{"formula": "CoZn3Se4", "sg": "P-4m2", "case": "(114)-oriented surface", "xc": "r²SCAN", "surface energy γ [J/m²]": 0.49}
{"formula": "SnBeAg2Se4", "sg": "I-4", "xc": "r²SCAN+rVV10", "average volume per atom [Å^3/atom]": 24.1}
{"formula": "α-As2Se3", "xc": "r²SCAN+D4", "formation energy [eV per atom]": -0.11, "measured": "formation enthalpy -102.5 kJ/mol, or -0.2125 eV/atom (monoclinic, 298.15 K)"}
{"formula": "Ba3Nb2O7", "sg": "I4/mmm", "case": "(001) surface", "xc": "r²SCAN", "work function φ [eV]": 1.96}
{"formula": "HfSc2C2I", "sg": "P6_3/mmc", "xc": "r²SCAN, for its lowest face", "E_surf [J/m²]": 0.12, "work function Φ [eV]": 3.52}
{"formula": "ordered Hg0.25Zn0.75O", "sg": "I-4m2", "xc": "r²SCAN+rVV10", "net magnetization [μ_B/atom]": 0.00}
{"formula": "Be2BPN4", "sg": "Pc", "xc": "r²SCAN", "bulk modulus K [GPa]": 267}
{"formula": "Sn2Zr6ScN6", "sg": "R-3m", "case": "(0001)-oriented surface", "xc": "r²SCAN", "work function φ [eV]": 5.08}